First-principles data

Within r²SCAN, rock-salt PbSe [Fm-3m] (+1.8% shear strain between [001] and [110]) (remark: without LO-TO splitting) is found to have a maximum zone-center phonon frequency (no LO-TO splitting) of 36 cm^-1. Experimentally, unstrained PbSe (Fm-3m) has a zone-centre TO phonon of 44 cm⁻¹ (300 K).
Within BLYP, GaHg2NaS4 [I-42m, No. 121] (remark: without LO-TO splitting) is found to have a maximum zone-center phonon frequency (no LO-TO splitting) of 307 cm^-1.